{"compound": "scheelite ZrGeO4", "system": "Rh_Zr defect, site fraction 1/8", "method": "LDA", "remark": "doubtful: it includes the strain energy of another functional's geometry", "substitutional energy [eV]": 11.31}
{"compound": "AgBi2S3F", "space_group": "P21/m", "system": "P substituting for S (6-fold site), 1 in 12", "method": "HSE06", "remark": "doubtful: it includes the strain energy of another functional's geometry", "substitutional energy [eV]": 1.87}
{"compound": "Sn4GeS4Se6", "space_group": "P3m1", "system": "Bi substituting for Sn (site 2 of 4), 1 in 12", "method": "HSE06+D3(BJ)", "remark": "doubtful: it includes the strain energy of another functional's geometry", "substitutional energy [eV]": 1.44}
{"compound": "rhombohedral CsNbCl6", "space_group": "R-3m", "system": "Ta_Nb defect, site fraction 1/4", "method": "PBEsol", "substitutional energy [eV]": -0.53}
{"compound": "stannite-type Cu2ZnSnSe4", "system": "Pd_Cu defect, site fraction 1/8", "method": "MACE-MPA-0+D3(BJ) (machine-learned potential)", "substitutional energy [eV]": 0.48}
{"compound": "Mg3Cd3S2Se4", "space_group": "P3m1", "system": "Hg substituting for Cd (next to 3 S and 1 Se), 1 in 12", "method": "vdW-DF-C09", "remark": "doubtful: it includes the strain energy of another functional's geometry", "substitutional energy [eV]": 0.57}
{"compound": "Ca2MgCu4Si3", "space_group": "C222", "system": "Y substituting for Ca, 1 in 6", "method": "HSE06", "substitutional energy [eV]": -1.03}
{"compound": "orthorhombic RbMnO4", "space_group": "Pnma", "system": "Re_Mn defect, site fraction 1/4", "method": "r²SCAN", "substitutional energy [eV]": -2.62}
{"compound": "tetragonal Pt2Si", "system": "Ag_Pt defect, site fraction 1/16", "method": "HSE06", "substitutional energy [eV]": 2.08}
{"compound": "Zr4GaN2S", "space_group": "P-6m2", "system": "Hf substituting for Zr (site 2 of 2), 1 in 16", "method": "MACE-MPA-0 (machine-learned potential)", "substitutional energy [eV]": 0.11}
{"compound": "hexagonal VNiP", "space_group": "P-62m", "system": "Cu_Ni defect, site fraction 1/9", "method": "PBEsol", "substitutional energy [eV]": 1.15}
{"compound": "tetragonal Co2NiGa3", "space_group": "P4/mmm", "system": "Ir_Co defect, site fraction 1/8", "method": "PET-OMat-S (machine-learned potential)", "substitutional energy [eV]": -0.11}
{"compound": "2H-ScCuO2", "space_group": "P6_3/mmc", "system": "La_Sc defect, site fraction 1/8", "method": "r²SCAN", "remark": "doubtful: two programs disagree under PBEsol", "substitutional energy [eV]": 1.55}
{"compound": "tetragonal RhPtCu6", "space_group": "P4/mmm", "system": "Ni_Rh defect, site fraction 1/4", "method": "r²SCAN", "substitutional energy [eV]": 0.06}
{"compound": "KPbF2Br", "space_group": "C2/c", "system": "Ba substituting for K, 1 in 6", "method": "AM05", "remark": "doubtful: it includes the strain energy of another functional's geometry", "substitutional energy [eV]": -0.38}
{"compound": "cubic WN2", "space_group": "Fd-3m", "system": "P_N defect, site fraction 1/16", "method": "r²SCAN", "substitutional energy [eV]": 2.17}
{"compound": "monoclinic Pb2SeTe", "space_group": "Pm", "system": "Sb_Te defect (site 3 of 3), site fraction 1/6", "method": "LDA", "substitutional energy [eV]": 1.02}
{"compound": "orthorhombic CaAgGe2", "space_group": "Pnma", "system": "Y_Ca defect, site fraction 1/8", "method": "PET-MAD-S 1.6 (machine-learned potential)", "substitutional energy [eV]": -0.26}
{"compound": "Ag", "system": "Nb_Ag defect, site fraction 1/27", "method": "PBEsol", "remark": "doubtful", "substitutional energy [eV]": 1.98}
{"compound": "rhombohedral Ti3VCN3", "space_group": "R3m", "system": "B_N defect (site 2 of 3), site fraction 1/12", "method": "r²SCAN", "substitutional energy [eV]": 2.04}
{"compound": "Zr5RuSb3", "space_group": "P63/mcm", "system": "Si substituting for Sb, 1 in 12", "method": "HSE06", "substitutional energy [eV]": -0.12}
{"compound": "BaUSi2O8", "space_group": "Cmcm", "system": "Sb substituting for Si, 1 in 4", "method": "r²SCAN", "substitutional energy [eV]": 6.53}
{"compound": "triclinic Ag17Cu3", "space_group": "P1", "system": "Li_Ag defect (site 13 of 17), site fraction 1/34", "method": "r²SCAN", "substitutional energy [eV]": -0.48}
{"compound": "Fe-langasite Sr3Fe3Si2SbO14", "system": "Zn_Fe defect, site fraction 1/6", "method": "vdW-DF2", "remark": "not the ground state; doubtful: it includes the strain energy of another functional's geometry", "substitutional energy [eV]": 0.69}
{"compound": "monoclinic Sn3Ge3Si4", "space_group": "Cm", "system": "As_Ge defect (next to 1 Ge, 1 Si and 2 Sn), site fraction 1/9", "method": "SevenNet-l3i5 (machine-learned potential)", "substitutional energy [eV]": 0.24}
{"compound": "NbMoSi2C4", "space_group": "P3m1", "system": "P substituting for Si (site 1 of 2), 1 in 8", "method": "PBEsol", "substitutional energy [eV]": 0.53}
{"compound": "monoclinic Hg7Se3Te4", "space_group": "Cm", "system": "Ag_Hg defect (site 6 of 7), site fraction 1/21", "method": "PET-MAD-S 1.6+D3(BJ) (machine-learned potential)", "substitutional energy [eV]": 0.60}
{"compound": "wurtzite-stannite MgCu2SiS4", "system": "Pb_Si defect, site fraction 1/4", "method": "PBEsol", "substitutional energy [eV]": 2.22}
{"compound": "trigonal Ga2AlN2P", "space_group": "P3m1", "system": "In_Ga defect (next to 4 N), site fraction 1/8", "method": "r²SCAN", "substitutional energy [eV]": 0.76}
{"compound": "hexagonal Co3Si", "space_group": "P6_3/mmc", "system": "Mg_Si defect, site fraction 1/6", "method": "HSE06", "remark": "doubtful: it includes the strain energy of another functional's geometry", "substitutional energy [eV]": -8.78}
{"compound": "tetragonal Cu6ZnO8", "space_group": "I4/mmm", "system": "F_O defect, site fraction 1/16", "method": "SevenNet-0 (machine-learned potential)", "substitutional energy [eV]": -1.03}
{"compound": "orthorhombic LaPdSn", "space_group": "Pnma", "system": "Ba_La defect, site fraction 1/8", "method": "HSE06", "substitutional energy [eV]": 1.16}